DFT-LDA gives Mg2PbP2 (P-4m2) a lowest optical phonon at the zone centre (negative if imaginary) of 74.78 cm⁻¹.

DFT-LDA gives Mg3Al4 (C2/m) a lowest optical phonon at the zone centre (negative if imaginary) of 105.9 cm⁻¹.

DFT-LDA gives MoNi (#123) (ε_biax = +1.6% in the (001) plane) a lowest optical phonon at the zone centre (negative if imaginary) of 181.2 cm⁻¹.

DFT-LDA predicts that alpha-germanium monotelluride (ε_[11-20] = +0.5%, uniaxial) has a lowest optical phonon at the zone centre (negative if imaginary) of 79.74 cm⁻¹.

WC predicts that Sb2GaP2As (#156) has a lowest optical phonon at the zone centre (negative if imaginary) of -27.80 cm⁻¹.

WC predicts that Ca2ZrSnO6 (#123) has a lowest optical phonon at the zone centre (negative if imaginary) of -158.4 cm⁻¹.

PET-OMat-S (machine-learned potential) gives Ge8SiC (#44) a lowest optical phonon at the zone centre (negative if imaginary) of 62.10 cm⁻¹.

MACE-MPA-0 (machine-learned potential) gives L12 NbZn3 a lowest optical phonon at the zone centre (negative if imaginary) of 147.6 cm⁻¹.

DFT (PBE) predicts that δ-tungsten mononitride (ε_[1-100] = +0.8%, uniaxial) has a lowest optical phonon at the zone centre (negative if imaginary) of 446.4 cm⁻¹.

PET-OMat-S (machine-learned potential) gives TiMoPt4 (#216) a lowest optical phonon at the zone centre (negative if imaginary) of -85.03 cm⁻¹.

DFT-LDA predicts that Cu2NiAg (#216) has a lowest optical phonon at the zone centre (negative if imaginary) of 169.3 cm⁻¹.

DFT (PBE) gives Al2NP (#160) a lowest optical phonon at the zone centre (negative if imaginary) of 151.8 cm⁻¹.